DFT results

With LDA, we obtain for phosphorus substituting for sulfur (P(S)) (next to 3 Sn) in Sn2Mo2S5Se3 (Cm, #8) (1-in-15 replacement) (remark: doubtful) a cell spin magnetic moment of 0.013 μ_B and a highest spin magnetic moment among all atomic sites of 0.002 μ_B.

With PET-OMat-S (machine-learned potential), we obtain for Ba2Cu4Zn5 (C2/m, #12) (remark: without LO-TO splitting) a highest Γ-point phonon frequency of 226 cm⁻¹.

With LDA, we obtain for a BaZn2Sb2(010) slab (Pnma, #62) (4.5 Å thick film) an electron affinity of 2.99 eV.

Calculations on MgZr2Pt (P4mm, #99) with r2SCAN+SOC yield an electronic density of states near the Fermi level (within about 0.4 eV) of 0.512 states/eV per atom.

With r2SCAN, we obtain for Zn6Se4TeS (C222, #21) a bulk modulus B0 of 65 GPa.

With r2SCAN, we obtain for a La6P5S(010) slab (C2/m, #12) (6.3 Å thick film) an electronic density of states near the Fermi level (within about 0.2 eV) of 0.410 states/eV per atom.

With PBEsol, we obtain for tungsten substituting for manganese (W(Mn)) in L12 MnNi3 (Pm-3m, #221) (1-in-8 replacement) a lattice parameter a of 3.517 Å, a ⟨dNN⟩ (dopant site, 12-fold coordination) of 2.491 Å and a change in average atomic volume of 1.122 %.

Calculations on a neutral gallium-on-manganese antisite (Ga(Mn)) in Cr3MnGa2 (P4mm, #99) (relative to the pure elements, supercell of 24 atoms) with rMS-RPBEl (remark: doubtful: it includes the strain energy of another functional's geometry) yield a ΔEf of 0.47 eV.

With r2SCAN+rVV10, we obtain for a LiTiFePt(110) slab (F-43m, #216) (4.2 Å thick film) (remark: doubtful: it includes the strain energy of another functional's geometry) a surface energy of 1.62 J/m^2.

With r2SCAN+SOC, we obtain for HfPtGa6 (R-3m, #166) a formation enthalpy of -0.34 eV per atom.

Calculations on Mg3RuPd2InGe2 (Amm2, #38) with HISS yield an average volume per atom of 16.7 Å³/atom.

Calculations on La5AgSn2 (I4/mmm, #139) with OFR2 yield an electronic density of states near the Fermi level (within about 0.4 eV) of 1.098 states/eV per atom.

Calculations on a CsSrBi(101) slab (P4/nmm, #129) (9.6 Å thick film) with SCAN+rVV10 yield an ionization potential of 2.76 eV.

Calculations on SnC5Si2 (I-4) with SevenNet-0 (machine-learned potential) yield a stiffness matrix element C44 of 173.9 GPa, a highest zone-center phonon frequency of the computed cell of 936.1 cm⁻¹, a Hill-averaged Poisson ratio of 0.273, a theoretical Vickers hardness (Hv, empirical model) of 19.73 GPa, a longitudinal sound speed in the polycrystalline material of 9.387 km s⁻¹ and a polycrystalline transverse sound velocity of 5.244 km s⁻¹.

Calculations on copper substituting for magnesium (Cu(Mg)) (next to 1 S and 3 Se) in Mg2Cd3S2Se3 (Cm, #8) (1-in-6 replacement) with BEEF-vdW (remark: doubtful: the moment doesn't fit the electron count, so bands are partly filled on this k-mesh) yield a theoretical widest DOS gap near the Fermi level EF of 0.983 eV and a theoretical energy of the lowest unoccupied state relative to the highest occupied state of 0.000 eV.

Calculations on a ScV2Ga4(101) slab (I4/mmm, #139) (16.0 Å thick film) with PET-OMAD-S (machine-learned potential) yield a surface energy of 1.59 J/m^2.

Calculations on a BaGaSbF(101) slab (P4/nmm, #129) (8.3 Å thick film) with HSE06 yield a theoretical band-gap energy of 0.69 eV.

Calculations on an ordered Mg0.5Hg0.5I(11-20) slab (R-3m, #166) (8.2 Å thick film) with PBEsol (remark: doubtful: the cells may differ in a second way, such as a distortion that only some of them made, so their differences needn't come from the stated change) yield an ionization potential of 5.11 eV.

With r2SCAN, we obtain for magnesium substituting for lithium (Mg(Li)) in LiCaSi2 (Pnma, #62) (x_Mg = 12.5%) a lattice parameter a of 7.993 Å, a lattice parameter b of 3.801 Å, a cell parameter along the c axis of 10.66 Å, a ⟨dNN⟩ (dopant site, 7-fold coordination) of 2.816 Å and a change in average atomic volume of 0.642 %.

With LDA, we obtain for a CaPb(110) slab (P4/mmm, #123) (5.0 Å thick film) an electronic density of states near the Fermi level (within about 0.2 eV) of 0.564 states/eV per atom.

With rev-vdW-DF2, we obtain for a SrCuGaN(100) slab (P4/nmm, #129) (15.0 Å thick film) a WF of 2.96 eV.

Calculations on the (110) surface of Co2NiAg (P4mm) (3.7 Å film) with GAM yield an electronic density of states near the Fermi level (within about 0.2 eV) of 1.179 states/eV per atom, a spin polarization ratio near the Fermi energy of -73.11 % and a highest spin magnetic moment among all atomic sites of 1.945 μ_B.

Calculations on a ScZr2Ni2(100) slab (P4/mbm, #127) (3.6 Å thick film) with r2SCAN yield a mean distance to the closest neighbouring atom of 2.484 Å, a film thickness (nucleus to nucleus) of 2.449 Å and a shortest interatomic distance of 2.457 Å.

Calculations on the (001) surface of γ-MnO2 (C2/m) (15.0 Å film) with r2SCAN+rVV10 (remark: not the ground state) yield an electron affinity of 7.03 eV. Experimentally, MnO2 (β, P42/mnm) has an electron affinity of 5.29 eV (pyrolytic, n-type, high vacuum after heat treatment).